First-principles data

the reaction Ti(N(CH3)2)4* → Ti(CH3NCH2)(N(CH3)2)3* + H* on Si/Ti-terminated C54-TiSi2(131) (axes a < b < c) / rev-vdW-DF2 (remark: this method puts whole depositions too far uphill) / reaction energy (each species adsorbed separately) -0.34 eV
gaseous Hf(O)H, name: hydridooxohafnium / binary-encounter-Bethe (BEB) theory on G0W0 levels//ωB97X-D3(BJ) (remark: not checked against measurements) / total electron-impact ionization cross section at 50 eV 7.36 Å² / total electron-impact ionization cross section at 70 eV 7.56 Å² / total electron-impact ionization cross section at 100 eV 7.25 Å² / total electron-impact ionization cross section at 200 eV 5.73 Å² / total electron-impact ionization cross section at 500 eV 3.38 Å² / total electron-impact ionization cross section at 1000 eV 2.05 Å²
P on the N site at the 180° domain boundary on the (213̄0) plane in wurtzite GaN, an IDB* with a kink every 2½ cells, whose step moves those kinks, charge 0, one defect per 87 Å² of wall / PBEsol on r²SCAN+rVV10 geometries (remark: not checked against measurements) / barrier for the wall to step through the defect (easier direction) 0.934 eV / barrier for the wall to step through the defect (harder direction) 0.941 eV / highest overall climb for the wall to pass the defect (easier direction) 1.233 eV / highest overall climb for the wall to pass the defect (harder direction) 1.260 eV / barrier for the same area of wall without the defect 1.095 eV
a-ZrO₂/a-SiO₂ stack, Zr atom (bonded to 6 O at 1.94 to 2.32 Å; 3.5 Å from the defect's centre; 1.3 Å into the amorphous ZrO2 from the interface) at interstitial H (charge +1; 4.6 Å into the amorphous ZrO2 from the interface) in a stack / r²SCAN ΔSCF on HSE06 geometries (remark: atoms' shifts narrowly missed their lab check; one small model of the interface) / core-level Zr 3d binding-energy shift (relative to the same atom without the defect) 0.24 eV
•Ga≡N3 defect near the Al₂SiO₅/GaN(0001) interface, 0.9 Å into the GaN from interface 1, the Ga face, (0001), of GaN against Al2SiO5, total charge 0, reaction: among the atoms of Ga• + H2, a step that breaks H-H and forms Ga-H / r2SCAN (remark: one path at one site in one model; a more direct path may be much lower; not checked against measurements) / energy of the transition state relative to the neutral dangling bond alone and H2 in the gas 1.64 eV
α-cristobalite SiO2(101) with 4.9 single silanols per nm², gain peak (mostly the symmetric C-H stretch of CH2 bonded to two C; the lower in wavenumber of 2 such) in the infrared difference spectrum (after less before, reacting groups only, field normal to the surface, 20 cm-1 line width) of the step O-H* + Ir(EtCp)(cod) → O-Ir(cod)* + EtCpH (cod = 1,5-cyclooctadiene), 1.6 nm² cell / r²SCAN+rVV10 (remark: such values missed their lab check in r2SCAN+rVV10; the product may have lower forms) / harmonic wavenumber 2989 cm-1
non-crystalline HfO₂ carrying 6.7 OH per nm² of surface, Cl atom (bonded to In; accepting an H bond from O; one of 2 alike) of intact adsorbed InCl3, coverage 0.84 per nm² / r²SCAN on r²SCAN+rVV10 geometries (remark: one small patch, and a learned potential made the glass) / Bader charge of Cl (ground state) -0.61 e / Bader charge of Cl (with the core hole, counting its charge) 0.08 e / adsorbate's gain of Bader electrons with the core hole (which overstates the charge transfer) 0.17 / range of the initial-state Cl 2p3/2 shifts over the like atoms (highest less lowest) 0.10 eV
amorphous InGaZnO_x (In/Ga/Zn molar ratio 1/3/6), O atom (neighbours Ga at 1.86 Å (which has 4 O), Ga at 1.89 Å (4 O), In at 2.17 Å (7 O); 3.36 Å from the defect) at an O vacancy (charge +2; the missing O was bonded to 1 Ga and 2 Zn; nearest metals Zn at 2.3 Å, Zn at 2.4 Å, Zn at 2.9 Å, Ga at 3.0 Å and Ga at 3.1 Å) / LAK with a full core hole on r²SCAN geometries (remark: such values missed their lab check; a learned potential made the glass; includes a lasting rearrangement of the glass) / shift of the onset of the O K-edge absorption (relative to the same atom without the defect) 0.25 eV / shift of the centroid of the O K-edge absorption (relative to the same atom without the defect) -0.30 eV
gallium phosphide, Cr on the Ga site (CrGa), in its lowest form at each charge / r2SCAN (remark: not checked against measurements) / relaxation volume (charge -1, Fermi level at the valence band top) 1.6 Å³ / relaxation volume (charge -1, Fermi level at the conduction band bottom) 4.7 Å³ / slope of the formation energy with tensile biaxial strain in the (001) plane (charge -1, Fermi level at the valence band top, minimum over orientations) -74 meV/% / slope of the formation energy with tensile biaxial strain in the (001) plane (charge -1, Fermi level at the valence band top, maximum over orientations) 22 meV/% / slope of the formation energy with tensile strain under uniaxial stress along [110] (charge -1, Fermi level at the valence band top, minimum over orientations) -36 meV/% / slope of the formation energy with tensile strain under uniaxial stress along [110] (charge -1, Fermi level at the valence band top, maximum over orientations) 11 meV/%
BN (space group F-43m), C on N's site next to O on N's site, charge +1, spin 1/2, about C1 symmetry, nucleus: B with 3 N at 1.53 to 1.54 Å and 1 C at 1.72 Å, 1.72 Å from the atom with the most spin / PBEsol on HSE06 geometries / isotropic ¹¹B hyperfine coupling a 16.2 MHz / axial ¹¹B hyperfine coupling b (A∥ = a + 2b) 10.6 MHz / quadrupole coupling eQVzz/h of ¹¹B 0.46 MHz / net spin on the atom (in its Voronoi cell) 0.097 electrons
a C dangling bond (backed by three Si) with added OH near the interface of Al2O3 on 4H-SiC(0001), 1.1 Å into the 4H-SiC from interface 2, the C face, (000-1), of 4H-SiC against Al2O3 / HISS (remark: one site in one model; the site was built around H, so may be tight; a lower structure may be missing; the passivant also bonds to other atoms; its depth differs with its charge; not checked against measurements) / passivation reaction energy (negative if exothermic) exchanging atoms with O2 molecules and H2 molecules (Fermi level at mid-gap of 4H-SiC) -2.45 eV / passivation reaction energy (negative if exothermic) from H2O, releasing 1/2 H2 (Fermi level at mid-gap of 4H-SiC) 0.31 eV
amorphous InGaZnO_x (In/Ga/Zn molar ratio 1/4/1), Ga atom (bonded to 5 O; 3.52 Å from the defect) at interstitial H (charge +1; as a hydroxyl; nearest metals Ga at 2.2 Å, Zn at 2.4 Å, Ga at 2.7 Å, In at 2.8 Å and In at 2.9 Å) / HSE06 on r²SCAN geometries (remark: such values missed their lab check; a learned potential made the glass) / quadrupole coupling C_Q of ⁷¹Ga -11.8 MHz
amorphous gallium zinc oxide with an atomic Ga:Zn ratio of 1:2, O atom (bonded to 2 Ga and 2 Zn at 1.88 to 2.15 Å), defect-free, quenched sample 7 / LAK on r²SCAN geometries (remark: such values missed their lab check; a learned potential made the glass) / quadrupole coupling C_Q of ¹⁷O 3.49 MHz
monoclinic ZrO₂(1̄11) hydroxylated to 4.5 bridged OH groups/nm², N atom (bonded to 3 C, and to Zr of the surface) of intact adsorbed NEt3, coverage 0.75 per nm² / r²SCAN+rVV10 / shortest bond length N-C 1.47 Å / longest bond length N-C 1.48 Å / bond length N-Zr (to the surface) 2.81 Å / height above the adsorbate-free surface's top heavy atom 1.3 Å
amorphous indium gallium oxide with an atomic In:Ga ratio of 1:5, O atom (bonded to 3 Ga; 3.16 Å from the defect) (the higher in shift of 2 such) at interstitial H (charge -1; as a hydroxyl; nearest metals Ga at 2.3 Å, Ga at 2.8 Å, Ga at 2.8 Å, Ga at 2.8 Å and Ga at 3.2 Å) / r2SCAN (remark: not checked against measurements; a learned potential made the glass; the structure isn't a minimum in HSE06; metals trap two of the electrons, and in HSE06 such forms are almost never as stable as charge +1; without the cell's charged background, about 0.2 eV higher per unit of positive charge; with the core hole its sign may differ) / initial-state O 1s binding-energy shift (relative to its element's mean in the defect-free film) 0.06 eV / initial-state O 1s binding-energy shift (relative to the same atom without the defect) -0.14 eV
zircon-type hafnium silicate, Si-vacancy pair (SiHf–VO), charge -2, atom: Si with 3 O at 1.89 to 2.02 Å, part of the defect / HSE06 ΔSCF on r²SCAN geometries (remark: such values missed their lab check; the frozen core may make Si's shifts 10 to 20% too large) / core-level Si 2p binding-energy shift (relative to the perfect crystal) -1.46 eV